Simulation summary

DFT (PBEsol) predicts that polar orthorhombic (Pca21) HfO₂ with Sn on 6.25% of the cation sites ((001)-oriented film at +2% epitaxial strain, biaxial, one Hf₃₀Sn₂O₆₄ special quasirandom structure, uniform switching through the t-phase) (remark: not checked against measurements; the tetragonal structure is no minimum here, so the path may pass by others) has a total energy change on polarization reversal with the dopant configuration frozen of 1.2 meV per formula unit and a switched charge density along c divided by two (Ps) of 44.1 μC/cm².
DFT-LDA gives the polar Pca2₁ phase of ZrO₂ with 3.12 cat.% Ge and 3.12 cat.% Ce (zero external stress, single Zr₃₀GeCeO₆₄ SQS cell, concerted ferroelectric switching via tetragonal geometry) (remark: not checked against measurements) a total energy change on polarization reversal with the dopant configuration frozen of -4.4 meV per formula unit and a switched charge density along c divided by two (Ps) of 50.5 μC/cm².
DFT-LDA predicts that the polar Pca2₁ phase of HfO₂ with 3.12 cat.% Y and 3.12 cat.% P (zero external stress, single Hf₃₀YPO₆₄ SQS cell, concerted ferroelectric switching via tetragonal geometry) (remark: not checked against measurements) has a total energy change on polarization reversal with the dopant configuration frozen of -1.9 meV per formula unit and a switched charge density along c divided by two (Ps) of 50.0 μC/cm².
r2SCAN meta-GGA predicts that the polar Pca2₁ phase of ZrO₂ with 6.25 cat.% Ca and 12.5 cat.% Ta (zero stress, single Zr₂₆Ta₄Ca₂O₆₄ SQS cell, homogeneous polarization switching with polar and spacer layers interchanged) (remark: not checked against measurements) has a total energy change on polarization reversal with the dopant configuration frozen of 4.7 meV per formula unit and a switched charge density along c divided by two (Ps) of 49.5 μC/cm².
r2SCAN meta-GGA gives polar orthorhombic (Pca21) Hf₀.₅Zr₀.₅O₂ with Sn on 6.25% of the cation sites (Hf₁₅Zr₁₅Sn₂O₆₄ SQS (one configuration), (111) film strained biaxially by 0%, collective polarization reversal with role reversal of polar and spacer layers) (remark: not checked against measurements) a total energy change on polarization reversal with the dopant configuration frozen of 0.1 meV per formula unit and a switched charge density along c divided by two (Ps) of 49.5 μC/cm².
DFT-LDA gives polar orthorhombic (Pca21) HfO2 with S on 6.25% of the anion sites (stress-free, Hf32O60S4 cell, uniform polarization reversal with the polar and spacer layers swapping roles) (remark: not checked against measurements) a total energy change on polarization reversal with the dopant configuration frozen of 82.0 meV per formula unit and a switched charge density along c divided by two (Ps) of 56.6 μC/cm².
r2SCAN+rVV10 gives orthorhombic Pca2_1 ZrO₂:Sc (6.25% of cation sites) with compensating vacancies on 1.56% and additional uncompensated vacancies on 3.12% of the O sites (zero stress, single Zr₃₀Sc₂O₆₁ SQS cell, homogeneous polarization switching with polar and spacer layers interchanged) (remark: not checked against measurements; a structure wasn't relaxed in its final electronic state) a total energy change on polarization reversal with the dopant configuration frozen of 18.7 meV per formula unit.
r2SCAN+rVV10 predicts that the polar Pca2₁ phase of ZrO₂ with 6.25 cat.% Y and 6.25 cat.% V (zero external stress, single Zr₂₈Y₂V₂O₆₄ SQS cell, concerted ferroelectric switching via tetragonal geometry) (remark: not checked against measurements) has a total energy change on polarization reversal with the dopant configuration frozen of -3.9 meV per formula unit and a switched charge density along c divided by two (Ps) of 40.1 μC/cm².
r2SCAN+rVV10 gives Gd-substituted polar orthorhombic HfO₂ with Gd on 6.25% of cation sites and 1.56% of the O sites vacant to compensate it (Hf₃₀Gd₂O₆₃ SQS (one configuration), (001) film strained biaxially by +2%, collective polarization reversal with role reversal of polar and spacer layers) (remark: not checked against measurements) a total energy change on polarization reversal with the dopant configuration frozen of 11.5 meV per formula unit and a switched charge density along c divided by two (Ps) of 41.4 μC/cm².
r2SCAN+rVV10 gives the polar Pca2₁ phase of HfO₂ with 6.25 cat.% La and 6.25 cat.% Nb (Hf₂₈La₂Nb₂O₆₄ SQS (one configuration), (001) film strained biaxially by +2%, collective polarization reversal with role reversal of polar and spacer layers) (remark: not checked against measurements) a total energy change on polarization reversal with the dopant configuration frozen of -3.2 meV per formula unit and a switched charge density along c divided by two (Ps) of 43.5 μC/cm².
r2SCAN meta-GGA gives polar orthorhombic (Pca21) Hf0.5Zr0.5O2 with Sc on 12.5% of the cation sites and compensating vacancies on 3.12% of the O sites ((001) film at +2% biaxial strain, one quasi-random Hf14Zr14Sc4O62 cell, uniform polarization reversal with oxygen crossing the cation planes, through Pbcm) (remark: not checked against measurements) a total energy change on polarization reversal with the dopant configuration frozen of 10.8 meV per formula unit and a switched charge density along c divided by two (Ps) of 77.1 μC/cm².
r2SCAN meta-GGA predicts that polar orthorhombic Hf₀.₅Zr₀.₅O₂ whose cation sites are 3.12% Al and 3.12% Gd, with 1.56% of the O sites vacant to compensate (zero stress, single Hf₁₅Zr₁₅AlGdO₆₃ SQS cell, homogeneous polarization switching with polar and spacer layers interchanged) (remark: not checked against measurements) has a total energy change on polarization reversal with the dopant configuration frozen of 21.9 meV per formula unit and a switched charge density along c divided by two (Ps) of 44.0 μC/cm².
DFT-LDA predicts that Cr-substituted polar orthorhombic Hf₀.₅Zr₀.₅O₂ with Cr on 18.8% of cation sites and 4.69% of the O sites vacant to compensate it (zero external stress, single Hf₁₃Zr₁₃Cr₆O₆₁ SQS cell, concerted ferroelectric switching via tetragonal geometry) (remark: not checked against measurements; an electronic state is unsure; the tetragonal structure is no minimum here, so the path may pass by others) has a total energy change on polarization reversal with the dopant configuration frozen of 62.5 meV per formula unit and a switched charge density along c divided by two (Ps) of 41.5 μC/cm².
DFT (PBEsol) gives polar orthorhombic (Pca21) HfO₂ with Ti on 6.25% of the cation sites (Hf₃₀Ti₂O₆₄ SQS (one configuration), (001) film strained biaxially by +1%, collective polarization reversal with role reversal of polar and spacer layers) (remark: not checked against measurements) a total energy change on polarization reversal with the dopant configuration frozen of 0.0 meV per formula unit and a switched charge density along c divided by two (Ps) of 49.8 μC/cm².
r2SCAN meta-GGA predicts that polar orthorhombic (Pca21) Hf0.5Zr0.5O2 with La on 6.25% of the cation sites, compensating vacancies on 1.56% of the O sites and uncompensated vacancies on 1.56% of the O sites (stress-free, one quasi-random Hf15Zr15La2O62 cell, uniform polarization reversal with oxygen crossing the cation planes, through Pbcm) (remark: not checked against measurements; an electronic state is unsure) has a total energy change on polarization reversal with the dopant configuration frozen of 3.9 meV per formula unit.
DFT-LDA gives the polar Pca2₁ phase of Hf₀.₅Zr₀.₅O₂ with 3.12 cat.% Ca and 6.25 cat.% Ta (zero stress, single Zr₁₅Hf₁₄Ta₂CaO₆₄ SQS cell, homogeneous polarization switching with polar and spacer layers interchanged) (remark: not checked against measurements) a total energy change on polarization reversal with the dopant configuration frozen of 0.7 meV per formula unit and a switched charge density along c divided by two (Ps) of 56.9 μC/cm².
r2SCAN meta-GGA gives polar orthorhombic (Pca21) HfO2 with Y on 6.25% of the cation sites and Ta on 6.25% of the cation sites ((001) film at +2% biaxial strain, one quasi-random Hf28Y2Ta2O64 cell, uniform polarization reversal through the tetragonal structure) (remark: not checked against measurements; the tetragonal structure is no minimum here, so the path may pass by others) a total energy change on polarization reversal with the dopant configuration frozen of -3.7 meV per formula unit and a switched charge density along c divided by two (Ps) of 42.4 μC/cm².
DFT-LDA predicts that polar orthorhombic (Pca21) ZrO2 with Y on 3.12% of the cation sites and Cl on 1.56% of the anion sites (stress-free, one quasi-random Zr31YO63Cl cell, uniform polarization reversal with the polar and spacer layers swapping roles) (remark: not checked against measurements) has a total energy change on polarization reversal with the dopant configuration frozen of 29.5 meV per formula unit and a switched charge density along c divided by two (Ps) of 52.5 μC/cm².
DFT-LDA predicts that polar orthorhombic (Pca21) HfO₂ with Ce on 12.5% of the cation sites (Hf₂₈Ce₄O₆₄ SQS (one configuration), (111) film strained biaxially by 0%, collective polarization reversal with role reversal of polar and spacer layers) (remark: not checked against measurements) has a total energy change on polarization reversal with the dopant configuration frozen of 6.1 meV per formula unit and a switched charge density along c divided by two (Ps) of 50.4 μC/cm².